BEEF-vdW on rescaled rev-vdW-DF2 geometries gives As in place of one Rh atom 0.8 Å below the Si-terminated MnP-type RhSi(011) surface (axes b < a < c, As relaxes off the site) (remark: the same calculation in rev-vdW-DF2 missed its lab check on pure metals; metastable, as the impurity lies lower away from the site) a substitution energy (As taken from gaseous AsH3 minus 3/2 H2, Rh returned to solid Rh) of 1.18 eV.
a collision-limit estimate on ωB97M(2)//PBE0-D3(BJ) predicts that the gas-phase reaction SbF → Sb + F (remark: not checked against measurements) has a log10 of an upper bound on the high-pressure rate constant in s⁻¹ (200 °C) of -29.1, a log10 of an upper bound on the high-pressure rate constant in s⁻¹ (300 °C) of -21.4 and a log10 of an upper bound on the high-pressure rate constant in s⁻¹ (400 °C) of -16.0.
r2SCAN+rVV10 gives Hf(OMe)4 adsorbed on amorphous SiO2 with 4.1 Si-CH3 per nm² (molecular adsorption, coverage 0.69 nm⁻²) (remark: one small patch, and a learned potential made the glass) a net Bader charge on the adsorbate of -0.03 e and a vacuum level shift on adsorption of -0.48 eV.
r2SCAN ΔSCF on HSE06 geometries gives an N atom (bonded to 4 Ga at 1.90 to 2.01 Å; 5.2 Å from the defect's centre; 0.7 Å into the GaN from the interface at the N face (000-1) of GaN) at an N vacancy (charge -1; 5.9 Å into the GaN from the interface at the N face (000-1) of GaN) in a stack of SiO2 on the polar faces of GaN (remark: atoms' shifts narrowly missed their lab check; one small model of the interface) a core-level N 1s binding-energy shift (relative to the mean line inside the GaN without the defect) of -0.45 eV.
rev-vdW-DF2 predicts that the reaction CHCHCHCCHO* + O* → CCHCHCCHO* + OH* on Ir(111) has a C-H distance in the transition state (breaking bond) of 1.40 Å, a H-O distance in the transition state (forming bond) of 1.24 Å, a magnitude of the transition state's imaginary frequency (rigid slab) of 1555 cm-1, a net Bader charge on the adsorbate in the transition state of -1.19 e and a zero-point correction to the forward barrier of -0.14 eV.
RPBE//rev-vdW-DF2 gives the step H2* + O* → OH* + H* on the (10-15) facet of Ru an activation barrier from the separately adsorbed reactants of 1.00 eV.
PBEsol on HSE06 geometries gives V_Ti in rutile (titania) (charge -3, spin 1/2, about C1 symmetry, nucleus: Ti with 6 O at 1.86 to 2.11 Å, 3.2 Å from the atom with the most spin) (remark: this charge is never the stable one) an isotropic ⁴⁷Ti hyperfine coupling a of 0.99 MHz, an axial ⁴⁷Ti hyperfine coupling b (A∥ = a + 2b) of -0.12 MHz, a quadrupole coupling eQVzz/h of ⁴⁷Ti of -12.5 MHz and a net spin on the atom (in its Voronoi cell) of -0.002 electrons.
PBEsol on r2SCAN geometries gives Sn on Ru's site in amorphous Ru50Ta50 (mean over sites) (remark: the same calculation in r2SCAN missed its lab check; a learned potential made the glass; only 1 site gave a value; sites were chosen for an easy hop of the host's atom) an activation energy of the vacancy hop relative to Ru's own (barrier difference less binding) of -0.80 eV.
rev-vdW-DF2//r2SCAN+rVV10 gives the removal of one surface atom as AlCl2(g) on Cl-adsorbed Al(110) (θ = 13.3 Cl/nm², initially adsorbate-free surface) (surface area of 0.90 nm² per cell) (remark: not checked against measurements; a rebuilt layer, which a real surface needn't reach; an upper bound) a removal energy (at the easiest site found, with any ligands taken from the surface) of 2.52 eV.
r2SCAN+rVV10 predicts that a parallel bilayer of H-MoTe2 with its upper layer shifted 5/12 of the cell's long diagonal from AbA AbA stacking (at +4% biaxial strain, sites lettered from the bottom, anions in capitals, AbA BcB is at 1/3) (remark: not checked against measurements) has an energy relative to AbA BcB stacking of 13.13 meV per unit cell, an interlayer spacing between the facing atomic planes of 3.549 Å and an electrostatic potential step (vacuum above minus below) of -44.6 mV.
scalar-relativistic r2SCAN gives the isolated neutral V–Pd diatomic system (putative electronic ground state) a highest occupied orbital energy (2 Å apart) of -3.93 eV.
r2SCAN+rVV10 predicts that an N atom (bonded to 2 C and Mo, and to Si of the surface) of intact adsorbed Mo(NMe2)4 on Si3N4 (amorphous, 4.3 NH2 + 4.3 NH per nm²) (θ = 0.86 nm⁻²) (remark: one small patch, and a learned potential made the glass; the surface is metastable, as it has a lower form; partly dissociated, with a bond stretched by over 18%; a bond of the surface opens) has a bond length N-C of 1.48 Å, a bond length N-Mo of 2.30 Å, a bond length N-Si (to the surface) of 1.82 Å and a height above the adsorbate-free surface's top heavy atom of 0.3 Å.
r²SCAN gives the Σ5 (210)[001] symmetric tilt grain boundary in bcc Mo a shortest Mo-Mo distance of 2.51 Å.
r²SCAN predicts that cleavage along the (110) plane of In (indium) in No. 139 (body-centred tetragonal structure, cut between atomic planes 2.28 Å apart) (remark: not checked against measurements; in r2SCAN the structure is unstable, or nearly so, even before it's strained) has a relaxed work of separation (both faces together, in the 1×1 cell) of 0.850 J/m², a rigid work of separation (both faces together, unrelaxed) of 0.856 J/m², a peak traction (in rigid separation) of 4.82 GPa, an opening at the peak traction of 0.6 Å and a rigid work of separation per broken bond of 0.15 eV.
HSE06 on r2SCAN+rVV10 geometries gives a free-standing (100) film of 6 cation layers cut from body-centred tetragonal (P42/mnm) AlN (orientation given in the axes of a 5.3 × 5.3 × 3.1 Å cell, both faces clean) (remark: this method missed its lab check; the k-mesh can miss a band edge) an ionisation energy (from the bulk band edge, mean of both faces) of 6.68 eV.
r2SCAN+rVV10 predicts that Al0.75Sc0.25N (wurtzite), Y content 8.33% of cation sites ((0001) film, +3% biaxial strain, one Al32Sc12Y4N48 SQS, single-domain) (remark: not checked against measurements) has an elastic constant C11 of 267 GPa, an elastic constant C12 of 127 GPa, an elastic constant C13 of 125 GPa, an elastic constant C33 of 168 GPa and an elastic constant C44 of 116 GPa.
PBEsol ΔSCF on r2SCAN+rVV10 geometries gives a surface O atom (bonded to H and 3 Hf; 2.5 Å below the adsorbate-free surface's top heavy atom) beside reacted HCOOH (split into CHO2 (on Hf) and H (on O)) on a-HfO2 (6.7 OH/nm²) (θ = 0.84 nm⁻²) (remark: its lab check passed, but had no case like this; one small patch, and a learned potential made the glass; other products may be lower) a core-level O 1s binding energy (from the vacuum level of the adsorbate-free surface, calibrated to one measured line) of 536.76 eV and a core-level O 1s binding-energy shift (relative to the substrate's own line) of 2.25 eV.
r2SCAN+SOC gives Cu3Au-type Mg3In (remark: not checked against measurements) a product ρλ of resistivity and mean free path (constant mean free path) of 9.83 ×10⁻¹⁶ Ω m².
optB88-vdW//rev-vdW-DF2 predicts that SiBr2I2 bound to the Si-terminated (210) face of HfSi (unit cell with b < c < a) (remark: the same calculation in rev-vdW-DF2 missed its lab check; an adsorbate has partly split; some starts fell apart, so it may be short-lived) has an adsorption energy (negative if bound) of -3.32 eV and a formation energy (against HBr(g), SiH4(g), HI(g) and H2(g)) of -6.22 eV.
r²SCAN predicts that a Ga atom (with a share of the trapped electrons; neighbours O at 1.85, 1.86 and 1.95 Å; nearest metal In at 2.62 Å; 1.54 Å from the defect) at an O vacancy (charge 0; the missing O was bonded to 2 In and 1 Ga; nearest metals Ga at 1.5 Å, In at 1.8 Å, In at 2.4 Å, Zn at 3.2 Å and Zn at 3.2 Å) in a-InGaZnO4 (cooling rate 3 K/ps) (remark: not checked against measurements; a learned potential made the glass; with the core hole its sign may differ) has an initial-state Ga 1s binding-energy shift (relative to its element's mean in the defect-free film) of 0.19 eV and an initial-state Ga 1s binding-energy shift (relative to the same atom without the defect) of 0.23 eV.
RPBE//r2SCAN+rVV10 gives the reaction BaI* + F* → Ba vacancy + BaFI(g) at a top Ba atom (originally bonded to 7 F) on BaF2 (111) (surface area of 1.48 nm² per cell) (remark: not checked against measurements) a desorption energy of the etch product of 4.06 eV.
r2SCAN+rVV10 with HSE06 band edges gives Ru_Cd in wurtzite cadmium selenide in No. 186 a zero phonon line (electron capture at charge +2) of 1.04 eV, a relaxation energy (electron capture at charge +2) of 0.32 eV, a mean phonon energy (electron capture at charge +2) of 20 meV, a lower bound on the Huang Rhys factor (electron capture at charge +2) of 16.2, a classical barrier to nonradiative capture (electron capture at charge +2) of 0.40 eV and an emission width at 300 K (electron capture at charge +2) of 0.31 eV.
r²SCAN predicts that an O atom (bonded to 4 Zn; 2.58 Å from the defect) at an O vacancy (charge +2; the missing O was bonded to 1 In and 3 Zn; nearest metals In at 2.0 Å, Zn at 2.4 Å, Zn at 2.4 Å, Zn at 2.5 Å and Zn at 3.1 Å) in amorphous mixed oxide of indium, gallium and zinc in the atomic proportions 1:1:4 (remark: not checked against measurements; a learned potential made the glass; without the cell's charged background, about 0.2 eV higher per unit of positive charge; with the core hole its sign may differ) has an initial-state O 1s binding-energy shift (relative to its element's mean in the defect-free film) of 0.08 eV and an initial-state O 1s binding-energy shift (relative to the same atom without the defect) of 0.67 eV.
transition-state theory on RPBE//r2SCAN+rVV10 predicts that the reaction SiH3CH3(g) → SiH3* + CH3* (dissociative adsorption) at neighbouring atoms of two dimers in one row (bare Si and bare Si) on otherwise H-passivated Si(001)-2×1 surface (A = 2.36 nm² per surface cell) (remark: r2SCAN+rVV10 missed its lab check on barriers) has a log10 of the rate of crossing the barrier in s⁻¹ (from the gas at 1 Torr, per free site, 400 °C) of -7.3, a log10 of the rate of crossing the barrier in s⁻¹ (from the gas at 1 Torr, per free site, 600 °C) of -5.2, a log10 of the rate of crossing the barrier in s⁻¹ (from the gas at 1 Torr, per free site, 800 °C) of -3.8 and a log10 of the rate of crossing the barrier in s⁻¹ (from the gas at 1 Torr, per free site, 1000 °C) of -2.9.